Calculated properties

CrAuSe₄ in P2/m, #10, niobium at the chromium position, substituted fraction x = 1/4 / DFT (PBEsol) (remark: doubtful: the moment doesn't fit the electron count, so bands are partly filled on this k-mesh) / density of states N(E) averaged over approximately E_F ± 0.4 eV: 0.346 states/eV per atom / spin polarisation in the vicinity of the Fermi level: 2.67 % / total spin magnetic moment of the cell: 2.833 μB / maximum site-projected spin moment: 2.650 μB
La2RuFeSi4 in Amm2, neutral Fe-on-Si antisite (site 2 of 4), 32-atom cell / hybrid DFT (HSE06) / density of states N(E) averaged over approximately E_F ± 0.4 eV: 0.325 states/eV per atom / spin polarisation in the vicinity of the Fermi level: 20.03 % / total spin magnetic moment of the cell: 11.34 μB / maximum site-projected spin moment: 3.031 μB